PET-OMat-S (machine-learned potential) run on LiIn2BiS2 (space group I-4m2, #119) finished: shear modulus (Hill average) = 12.11 GPa, Young's modulus (Hill average) = 32.11 GPa, elastic constant C11 = 55.30 GPa, elastic constant C12 = 26.10 GPa, elastic constant C13 = 26.59 GPa, elastic constant C33 = 28.81 GPa
MACE-MPA-0 (machine-learned potential) run on Lu4S (space group R-3m, #166) finished: shear modulus (Hill average) = 22.38 GPa, Young's modulus (Hill average) = 59.32 GPa, elastic constant C11 = 100.7 GPa, elastic constant C12 = 32.44 GPa, elastic constant C13 = 32.63 GPa, elastic constant C33 = 112.8 GPa
PET-OMAD-S (machine-learned potential) run on BaLaTeS (space group C2/m, #12) finished: shear modulus (Hill average) = 21.61 GPa, Young's modulus (Hill average) = 56.55 GPa, highest zone-centre vibration of the computed cell = 205.1 cm⁻¹, energy of mixing from BaLaTe2 and BaLaS2 in the R-3m structure = 43.70 meV/atom, Poisson's ratio (Hill average) = 0.309, longitudinal speed of sound in a polycrystal = 3.694 km/s
DFT-PBEsol run on Cd3Zn3S2Te4 (space group Cm, #8) finished: shear modulus (Hill average) = 18.43 GPa, Young's modulus (Hill average) = 49.20 GPa, Poisson's ratio (Hill average) = 0.335, longitudinal speed of sound in a polycrystal = 3.662 km/s, transverse speed of sound in a polycrystal = 1.825 km/s, elastic Debye temperature = 201.5 K